Calculated properties

PBEsol ΔSCF on r²SCAN+rVV10 geometries predicts that a C atom (bonded to 2 H, C and Zn, and to Hf of the surface) of intact adsorbed ZnEt2 on a-HfO$_{2}$ with F coverage of 6.7 nm⁻² (surface coverage 0.84 nm⁻²) (remark: its lab check passed, but had no case like this; one small patch, and a learned potential made the glass; the surface is metastable, as it has a lower form; a bond of the surface opens) has a BE(C 1s) relative to E$_{vac}$ of the surface prior to adsorption (single-line experimental calibration) of 289.63 eV. r²SCAN predicts that brittle cleavage parallel to the (11-20) crystallographic plane of SiO$_{2}$ in P3$_{1}$21, no. 152 (low-quartz structure) (remark: this method missed its lab check; may depend on the slab's thickness; the slab may have begun to change phase, so it may depend on the thickness; the clean faces are a reconstruction, which may need heat to form; leaves out plastic flow and lattice trapping) has an ideally brittle (Griffith) mode I toughness, minimised over crack front orientation of 0.482 MPa m^0.5 and a maximum Griffith mode-I fracture toughness over crack-front directions of 0.551 MPa m^0.5. rev-vdW-DF2 gives OH adsorbed on the O-precovered (13.0 nm⁻²), Ni/Si-terminated NiSi(111) surface (surface cell area 1.16 nm²) (remark: the surface itself rearranges; the layer rearranges into a lower form than its reference; an adsorbed state may be short-lived; the layer has a lower arrangement that the search missed; may include a further rebuilding of the surface) a net Bader charge of the adsorbate of -0.76 e, a work function shift upon adsorption of 0.15 eV and a highest harmonic wavenumber of the adsorbate of 3625 cm⁻¹. transition-state theory on r²SCAN+rVV10 gives the reaction Sn-O + H2O → Sn-OH + H-O of one molecule with one Sn-O bond in SnO$_{2}$ glass (at a typical 2.04 Å bond making Sn–O–Sn angles of 109° and 133°, target Sn bonded to 7 O, leaving O to 3 Sn) (remark: not checked against measurements; a learned potential made the glass; other bonds change too; the search is unsure in glasses with a metal; includes the molecule's move from another atom, where it may react more easily; rough, as the saddle's unstable mode wasn't resolved; no tunnelling or back reaction) a log10(k/s⁻¹) at 400 °C, with the molecule already next to the bond of 0.5 and a log10(k/s⁻¹) at 900 °C, with the molecule already next to the bond of 5.8. r²SCAN gives an O atom (neighbours In at 2.04 Å (which has 5 O), In at 2.12 Å (5 O), In at 2.27 Å (6 O); 3.03 Å from the defect) at an O vacancy (charge +2; the missing O was bonded to 4 In; nearest metals In at 2.6 Å, In at 2.7 Å, In at 2.7 Å, In at 2.8 Å and Zn at 3.4 Å) in non-crystalline In-Zn oxide of metal composition In:Zn = 1:1 (remark: such values missed their lab check; a learned potential made the glass; includes a lasting rearrangement of the glass) a C_Q (e²qQ/h) of ¹⁷O of 3.23 MHz and an asymmetry parameter η of the electric field gradient tensor of 0.68. RPBE at r²SCAN's lattice predicts that Al on Hf's site in HfZrO4 in Pc (polar orthorhombic phase, Hf and Zr in alternate (001) planes, charge -1, C1 symmetry) has a mean bond length d_Al–O from the defect Al to its 3 nearest O atoms (96-atom host supercell, 1×1×1 k-mesh) of 1.933 Å. binary-encounter-Bethe (BEB) theory on G0W0 levels//ωB97X-D3(BJ) gives gaseous GeHI3 (name: triiodogermane) (remark: not checked against measurements) a total electron impact ionisation cross-section at 70 eV of 19.9 Å², a total electron impact ionisation cross-section at 100 eV of 18.0 Å², a total electron impact ionisation cross-section at 200 eV of 12.9 Å², a total electron impact ionisation cross-section at 500 eV of 6.99 Å² and a total electron impact ionisation cross-section at 1000 eV of 4.10 Å². ωB97M-V//r²SCAN+rVV10 predicts that the etch step *Ta + *OH + HCl(g) → *Ta-Cl + H2O(g) (HCl turning OH into H2O) on amorphous Ta$_{2}$O$_{5}$ surface with 4.7 OH nm⁻² (1.27 nm² surface cell) (remark: not checked against measurements; a better way to the gas may need less; one patch of a glass that a learned potential made; the surface is metastable, as it has a lower form) has an E$_{des}$(product) of 1.31 eV. r²SCAN+rVV10 gives the reaction 1/2 F2(g) → F(surface) on F/HfN(100) with 7.4 F atoms nm⁻² adsorbed on the originally clean surface (0.81 nm² surface cell) (remark: not checked against measurements; r2SCAN+rVV10's magnetism here may be an artefact) a mean energy of reaction for building up this coverage from zero of -5.34 eV and a coverage-averaged reaction energy, 4.9 nm⁻² → this coverage of -5.04 eV. HISS gives As$_{In}$ in zinc-blende InP (total magnetic moment 1 μB for q = +1 and 0 μB for q = 0) (remark: such values missed their lab check) an energy released on relaxing charge state +1 from the equilibrium geometry of charge state 0 to its own of 0.20 eV, a mean number of phonons emitted (Huang–Rhys factor) on relaxing in charge state +1 from the charge 0 geometry of 8.2, an effective phonon energy ħΩ in charge state +1, along the +1/0 configuration coordinate of 23 meV, an energy released on relaxing charge state 0 from the equilibrium geometry of charge state +1 to its own of 0.21 eV, a mean number of phonons emitted (Huang–Rhys factor) on relaxing in charge state 0 from the charge +1 geometry of 8.6 and an effective phonon energy ħΩ in charge state 0, along the +1/0 configuration coordinate of 23 meV. r²SCAN ΔSCF on r²SCAN+rVV10 geometries gives an N atom (in C4H13N2Si; bonded to 2 C and Si, and to Al of the surface) of the adsorbed product of the step O-H* + SiH(NMe2)3 → O-SiH(NMe2)2* + HNMe2 on chlorinated α-Al$_{2}$O$_{3}$(0001), with 5.1 terminal Cl and 5.1 bridging OH per nm² (surface coverage 0.73 nm⁻²) (remark: not checked against measurements; the product may have lower forms) a N 1s core-level shift (CLS) referenced to N with 2 C and one Si as bonded neighbors in the free tris(dimethylamino)silane (3DMAS) molecule of 2.97 eV, an initial-state contribution to the N 1s core-level shift relative to N bonded to 2 C and Si in gas-phase SiH(NMe2)3 of 4.06 eV and a final-state (screening) part of the N 1s shift relative to N bonded to 2 C and Si in gaseous SiH(NMe2)3 of -1.09 eV. HSE06 gives Ca-for-W substitution in a freestanding 2H-phase WS$_{2}$ monolayer (remark: not checked against measurements) a ΔE$_{f}$(q = 0) with μ_Ca from fcc Ca and μ_W from bcc W of 3.36 eV. rev-vdW-DF2 predicts that SiI$_{2}$N(CH$_{3}$)$_{2}$ on ZrSi$_{2}$(021) (axes c < a < b), Si termination (remark: some starts fell apart, so it may be short-lived) has a d(N–Si) in the adsorbate of 1.91 Å and a max. Si-I bond length (adsorbate) of 2.86 Å. HSE06 predicts that Hg$_{Al}$ in w-AlN (charge 0, spin 1/2, about C3v symmetry, nucleus: N with 4 Al at 1.91 to 1.92 Å, 5.25 Å from the atom with the most spin) has an atomic p spin population ρ$_{p}$ (PAW sphere) of 0.019 electrons. DD-PBE0 on HSE06 geometries gives Mn on Ge's site in diamond-cubic Ge in Fd-3m (at the measured lattice, charge -2, spin 5/2, about Td symmetry, nucleus: Ge with 4 Ge at 2.43 to 2.46 Å, 3.99 Å from the atom with the most spin, mean of 12 alike) a Voronoi spin population of the atom of 0.017 electrons. ωB97M-V/C-PCM//B3LYP-D4 gives the attack of two HF on the Si-C bond of Si(OH)F$_{2}$-CH$_{2}$SiH$_{3}$ (cluster model for SiC or SiCO) in water (extra explicit H2O: 3, etchant: 1 mol/L, preassociated, mechanism: associative) (remark: this method missed its lab check) a G(reactant complex) − G(separated reactants) at 25 °C of 36.4 kJ mol⁻¹, a free energy of TS1 with respect to the isolated reactants at 25 °C (Si–F formation with 4 H transfers) of 52.6 kJ mol⁻¹, a relative Gibbs energy of intermediate 1 (adduct, 25 °C, separated reactants = 0) of 28.0 kJ mol⁻¹, a Gibbs free energy ΔG at 25 °C of the second transition state, in which the Si–F bond forms and hydrogen is transferred, referenced to infinitely separated reactants of 57.9 kJ mol⁻¹, a free energy of intermediate 2 (an adduct) with respect to the isolated reactants at 25 °C of 49.4 kJ mol⁻¹ and a Gibbs energy of the third transition state relative to the separated reactants (Si-C breaks and 3 H transfers, 25 °C) of 142.8 kJ/mol. r²SCAN+rVV10 on rev-vdW-DF2 geometries predicts that an ordered monolayer of the phosphonic acid C10H6F17O3P (R-PO(OH)2 → RPO3H* + ½ H2, R = 1H,1H,2H,2H-perfluorodecyl) on bare WC(0001), ending in W (remark: not checked against measurements; a small difference, which magnifies errors) has a differential reaction energy per molecule from 2.28 to 2.73 molecules/nm² (negative = favorable) of -3.6 eV and a differential reaction energy per molecule from 2.73 to 3.42 molecules/nm² (negative = favorable) of -4.4 eV. RPBE on rescaled rev-vdW-DF2 geometries predicts that a layer of atomic N on the stepped Ir(211) surface (9.6 N atoms/nm²) (remark: the same calculation in rev-vdW-DF2 missed its lab check on pure metals; metastable, as a structure with two adatoms bonded lies lower) has an average binding energy per N with μ_N = E(NH$_{3}$, g) − (3/2) E(H$_{2}$, g), negative if exothermic of 1.37 eV. HSE06 ΔSCF gives an O atom (bonded to 2 Si at 1.64 to 1.67 Å with an angle of 141°; 3.4 Å from the defect's centre; 1.0 Å into the amorphous SiO2 from the Si/SiO2 interface at the channel's upper face) at a Si dangling bond (backed by three Si) (charge 0; spin moment 1 μB; 0.6 Å into the Si from the Si/SiO2 interface at the channel's upper face) in a stack of (001) silicon with Hf$_{0.5}$Zr$_{0.5}$O$_{2}$ over an interlayer of SiO$_{2}$ (remark: atoms' shifts narrowly missed their lab check; one small model of the interface; the mean of any spin-split line) an O 1s core-electron binding energy (CEBE) minus its mean inside the amorphous SiO$_{2}$ on the channel's top face without the defect of -0.68 eV. harmonic transition-state theory on r²SCAN+rVV10//rev-vdW-DF2 gives the reaction Si3H8* → SiH3SiHSiH3* + H* on Si-terminated CoSi2(111) precovered with 3.4 acac per nm² (1.49 nm² cell, acac: acetylacetonate) (remark: the same calculation in rev-vdW-DF2 missed its lab check on clean surfaces' barriers; the layer has a lower arrangement that the search missed; the barrier may be too high, as the path starts above the reactants' lowest state; the surface itself rearranges; the layer rearranges into a higher form than its reference, and a lower one may exist; the barrier may be too low, as DFT didn't follow the whole path) a log10(k$_{f}$/s⁻¹) at 200 °C of 13.0, a log10(k$_{f}$/s⁻¹) at 300 °C of 13.0, a log10(k$_{f}$/s⁻¹) at 400 °C of 12.8 and a log10 of the reactive sticking coefficient at 300 °C, neglecting site blocking by the layer of -0.8. rev-vdW-DF2 predicts that the band of the Ga-O stretch of O bonded to Ga and Si (the higher in wavenumber of 2 such; one mode per cell) at the reacting site after the step O-H* + O-Si(SiCl3)Cl2* → (O)2Si(SiCl3)Cl* + HCl (earlier: Si2Cl6 binds at O-H and loses Cl as HCl; SiCl3 = trichlorosilyl) on OH-terminated amorphous InGaZnO$_{4}$ (6.9 OH nm⁻²) (cell area 1.2 nm²) (remark: one small patch, and a learned potential made the glass; the product may have lower forms) has a mean bond length ⟨r⟩ of the stretching bonds of 1.828 Å. r²SCAN+rVV10 gives the band of the Si-H stretch of SiH bonded to Ge and two Si (one mode per cell) at the reacting site after the step SiHCl3(g) → SiCl3* + H* (at the two atoms of one dimer (bare Si and bare Ge)) on clean, 2×1-reconstructed (001) face of silicon (cell area 2.4 nm²) (remark: the product may have lower forms) a mean bond length ⟨r⟩ of the stretching bonds of 1.491 Å and an axial component of the bond's Cartesian interatomic force constant of 16.3 eV/Å². ωB97X-D3(BJ) gives the entrance-channel complex of the gas-phase RuF5 + GeH4 → RuHF4 + GeH3F exchange reaction (multiplicity = 4) a r(Ge–F) for the bond made in the reaction of 2.85 Å and a germanium-fluorine bond order from Mayer analysis for the bond that the reaction forms of 0.03. HSE06 gives interstitial Mo in wurtzite GaN in P63mc (charge +2, spin 1, about Cs symmetry, nucleus: Ga with 4 N at 1.91 to 1.99 Å, 3.87 Å from the atom with the most spin, mean of 2 alike) (remark: the isotropic part lacks core polarization) a ⁶⁹Ga A-tensor eigenvalue of least magnitude of 5.38 MHz, an intermediate-magnitude principal value of the ⁶⁹Ga hyperfine tensor of 5.74 MHz and a gallium-69 hyperfine parameter along the principal axis of strongest coupling of 7.26 MHz. r²SCAN on HSE06 geometries predicts that a nearest-neighbor H$_{i}$–La$_{Zr}$ pair in monoclinic ZrO$_{2}$ (charge +1, spin 1/2, about C1 symmetry, nucleus: H with 1 O at 0.98 Å, 1 Zr at 2.34 Å and 1 La at 2.86 Å, part of the defect, 3.98 Å from the atom with the most spin) (remark: a lower, rearranged state exists) has an isotropic hyperfine constant a of the ¹H nucleus of -0.03 MHz, an electron–nuclear dipolar coupling A$_{dip}$ of ¹H (A∥ = A$_{iso}$ + 2A_dip) of 0.82 MHz and a Voronoi spin population of the atom of 0.000 electrons. r²SCAN predicts that Na on Cd's site next to interstitial H in zinc-blende CdTe in F-43m (charge 0, C3v symmetry, local vibrational mode: the 3rd highest of 4, 2-fold degenerate) has a harmonic frequency of 194 cm⁻¹ and a harmonic vibrational frequency (64-site supercell, single k-point) of 195 cm⁻¹. PBE0-D3(BJ)//ωB97X-D3(BJ) gives an intermediate species formed as Nb(OH)3Cl2 and H2O undergo gas-phase protonolysis to Nb(OH)4Cl and HCl (spin singlet, having only the reactant's H-O and the product's Nb-O among the reacting bonds) (remark: not checked against measurements) a relative enthalpy ΔH at 298 K (isolated reactants taken as zero) of -13.0 kJ mol⁻¹. HSE06-D3(BJ)//r²SCAN+rVV10 gives the etch step CH3F(g) → CH3 (on 1 Sb) + F (on 1 Ga) (CH3F breaking its C-F bond) on clean (110) facet of GaSb (1.58 nm² surface cell) (remark: not checked against measurements) an adsorption energy E$_{ads}$ before reaction (negative = exothermic) of -0.36 eV and an energy change on forming the product from the separated reactants of -1.33 eV. RPBE predicts that a Bi adatom on Ru(0001) (remark: the same calculation in r2SCAN+rVV10 missed its lab check on barriers) has a lowest hopping diffusion barrier of 0.096 eV. r²SCAN-D4/SMD//B3LYP-D4 predicts that acid hydrolysis of the Si–N bond in the silicon nitride cluster model Si(NH$_{2}$)$_{2}$(OH)-NHSiH$_{3}$ by H$_{3}$O⁺ in aqueous solution (6 additional explicit water molecules, 1 M etchant, associative mechanism) (remark: this method missed its lab check; probably overstates the barrier, as another protonated group would leave first; ωB97M-V's Si-N barriers are far below those from measured etch rates) has a ΔG‡ at 25 °C (maximum rise in G from the reactants or any prior minimum) of 59.0 kJ mol⁻¹ and a log10 of the Eyring rate constant per bond (s⁻¹) at 25 °C and 1 M etchant of 2.5. ωB97M-V/SMD//B3LYP-D4 predicts that the first intermediate in the aqueous cleavage of the Si-O bond of SiF3-OGa(OH)2(H2O) (a cluster model of a silicate of Ga) by OH⁻ (3 further explicit waters, etchant at 1 mol/L, associative path; at this point: adduct) has a WBI(Si–O_leaving) of 0.82, a charge of the central Si in Knizia's intrinsic atomic orbital scheme of 2.01 e and an IAO partial charge of the leaving oxygen atom of -1.03 e. r²SCAN+rVV10 predicts that a vacuum-separated ZrO$_{2}$ (111) slab containing 6 cation planes and constructed from the non-centrosymmetric orthorhombic structure (space group Pca2_1) (c-axis polarization, 1×2 cell (92 Å²) containing 1 O vacancy and 2 La in place of Zr, the dopants in the outermost cation plane on the P+ side, with 2 OH⁻ adsorbed on P+ and 2 H⁺ on P−) (remark: not checked against measurements) has an effective coordination number averaged over La sites of 6.2, an average nearest-neighbor bond length of La of 2.443 Å, a mean Bader charge q$_{B}$ of lanthanum of 2.19 e, a minimum distance between lanthanum atoms of 7.28 Å, a minimum La–oxygen vacancy separation of 3.52 Å and a mean change in the vectors of bonds distant from the dopant sites of 0.00 Å.